Simulation summary

- MgO (Fm-3m), Cu on Mg's site, charge 0, spin 1/2, about D4h symmetry, nucleus: Cu with 6 O at 2.03 to 2.16 Å, part of the defect and with the most spin: DD-PBE0 on HSE06 geometries (remark: transition-metal guests' couplings missed their lab check; the orbital term is left out, and may be large) axial hyperfine parameter b of copper-63 (A∥ = a_iso + 2b) 316 MHz
- defect-free freestanding 1H-MoS2 monolayer with one C atom on it: r2SCAN+rVV10 (remark: r2SCAN+rVV10 missed the one such barrier measured; bonds of the sheet break open; a trap on the path costs more to leave; only between two bound sites, not for getting free) activation barrier for migration from the landing site through the 2D layer 0.64 eV